Simulation summary

Crystal; Symmetry; System; Method; Remark; Result
CuIn3Sb2Te2; P-4m2; conduction electrons; r2SCAN+SOC; The undoped crystal's own electrons and holes change the coefficient by 10 μV/K or more up to 10¹⁸ per cm³ at 600 K and up to 10¹⁹ at 900 K, and the second set's often at heavier doping and lower temperature too. Those values hang on the gap, and on giving electrons and holes the same relaxation time. r2SCAN usually makes a gap too narrow; maximum S²σ/τ at 600 K for abs(S) ≥ 100 μV/K 11 ×10¹⁰ W/(m K² s)
MgScON; P4/mmm; -; HSE06; -; "high-frequency relative permittivity 5.44; index of refraction 2.33; birefringence magnitude 0.354; optical reflectivity at photon energies below Eg 0.160; electronic polarisability 6.02 Å³ per formula unit"